DFT results

Calculations on Cs4RhO4 (cesium rhodium oxide) (I4/m) with r2SCAN+rVV10 shifted to the HSE06 gap yield a refractive index at 589 nm (across c) of 2.25 and a refractive index at 589 nm (along c) of 1.90. Calculations on KLaSe2 (potassium lanthanum selenide) (R-3m) with r2SCAN+rVV10 yield a band centre from the valence band top (filled shells, Se 4p) of -1.04 eV.